Calculated properties

Al<sub>2</sub>Ta<sub>3</sub>TiC<sub>2</sub> in P3m1, neutral aluminum-on-tantalum antisite defect (Al<sub>Ta</sub>) (site 1 of 3), 32-atom simulation cell | TPSS | density of states within about 0.4 eV of the Fermi level: 0.332 states/eV per atom
NiPtCoFe in P4mm, (110) surface plane, 5.5 Å thin film | r2SCAN meta-GGA | calculated band gap: 0.00 eV